Calculated properties

With r2SCAN, we obtain for In2Ga3N5 (space group I-4m2) an atomic volume of 12.9 Å^3/atom.
With MACE-MPA-0 (machine-learned potential), we obtain for monoclinic CdMgO₇Zn₅ (space group Cm) an atomic volume of 12.9 Å^3/atom.